First-principles data

film of Ag2SO4(011) on SrCN2(01-12)
functional: r2SCAN+rVV10 with HSE06 band edges
valence offset (film less substrate): -0.587 eV
conduction offset (film less substrate): -1.83 eV